First-principles data

Mn3Co5 [Cmmm] was studied in DFT (r2SCAN), where its maximum ρλ over the transport axes equals 15.5 ×10⁻¹⁶ Ω m² and its spin polarisation of the current equals 87 %.